Calculated properties

OFR2 predicts that In5P4Sb (Imm2) (-2.4% biaxial strain in the (100) plane) has an energy relative to the unstrained cell of 13.32 meV/atom and a mean in-plane stress, positive in tension of -2.904 GPa.
PET-OMat-S (machine-learned potential) gives tetragonal Al₂GaFe₃ (P4/mmm) (-2.4% biaxial strain in the (001) plane) an energy relative to the unstrained cell of 7.266 meV/atom and a mean in-plane stress, positive in tension of -4.082 GPa.
rev-vdW-DF2 predicts that ReB2-type RuB2 (P63/mmc) (+2% uniaxial strain along [0001]) (remark: doubtful) has an energy relative to the unstrained cell of 7.788 meV/atom.
PET-OMat-S (machine-learned potential) gives monoclinic Au₄MnHf (C2/m) (+3% shear strain between [010] and [100]) an energy relative to the unstrained cell of 3.091 meV/atom and a shear stress of 1.872 GPa.
PET-OMAD-S (machine-learned potential) predicts that triclinic MoNbW₈ (P-1) (-4.5% biaxial strain in the (001) plane) has an energy relative to the unstrained cell of 95.87 meV/atom and a mean in-plane stress, positive in tension of -23.07 GPa.
PET-OMat-S (machine-learned potential) gives cubic PtMn₃ (Pm-3m) (+1% biaxial strain in the (110) plane) an energy relative to the unstrained cell of 3.354 meV/atom and a mean in-plane stress, positive in tension of 4.015 GPa.
r²SCAN predicts that orthorhombic InGa₃AsBi₃ (Amm2) (+0.5% biaxial strain in the (001) plane) has an energy relative to the unstrained cell of 0.302 meV/atom and a mean in-plane stress, positive in tension of 0.301 GPa.
SevenNet-0 (machine-learned potential) predicts that CdZn3Se3Te (P3m1) (-0.75% uniaxial strain along [11-20]) has an energy relative to the unstrained cell of 0.166 meV/atom and a uniaxial stress, positive in tension of -0.255 GPa.
PBEsol gives orthorhombic Zn₃Ca₂SrBa₆ (Cmm2) (+3% biaxial strain in the (001) plane) (remark: doubtful) an energy relative to the unstrained cell of 6.948 meV/atom.
PBEsol predicts that hexagonal GaInZn₄O₇ (P6₃/mmc) (+1.2% biaxial strain in the (0001) plane) has an energy relative to the unstrained cell of 2.695 meV/atom and a mean in-plane stress, positive in tension of 3.002 GPa.
PBEsol gives monoclinic GaCaH₅ (P2₁) (+1% biaxial strain in the (001) plane) an energy relative to the unstrained cell of 0.521 meV/atom and a mean in-plane stress, positive in tension of 0.832 GPa.
PBEsol gives rhombohedral ZrSrN₂ (R-3m) (+3.6% biaxial strain in the (0001) plane, other dimensions held) an energy relative to the unstrained cell of 43.01 meV/atom and a mean in-plane stress, positive in tension of 12.59 GPa.
PET-OMAD-S (machine-learned potential) predicts that tetragonal Mo₂LaSi₂C (P4/mmm) (+1.6% uniaxial strain along [110]) has an energy relative to the unstrained cell of 2.355 meV/atom and a uniaxial stress, positive in tension of 3.056 GPa.
SevenNet-l3i5 (machine-learned potential) predicts that Sn3Si2 (Imm2) (-0.5% uniaxial strain along [010]) has an energy relative to the unstrained cell of 0.132 meV/atom and a uniaxial stress, positive in tension of -0.289 GPa.
PET-OMat-S (machine-learned potential) gives MgCu2GeSe4 (I-42m) (+3% uniaxial strain along [001]) an energy relative to the unstrained cell of 2.904 meV/atom and a uniaxial stress, positive in tension of 1.355 GPa.
SOGGA gives orthorhombic Bi₂CsF₇ (Cmmm) (+1.5% uniaxial strain along [001]) an energy relative to the unstrained cell of 1.415 meV/atom and a uniaxial stress, positive in tension of 1.957 GPa.